Calculated properties

According to r2SCAN-L, Au_Pd (9-fold site) in Ga6Pd4Ca (P-6m2) (1/12 substitution) has an average DOS within approximately ±0.4 eV of the Fermi level of 0.346 states/eV per atom.
According to DFT (r2SCAN), Sn_i⁰ in SnNiAuIn (P3m1) (supercell size: 36 atoms) has an average DOS within approximately ±0.4 eV of the Fermi level of 0.419 states/eV per atom.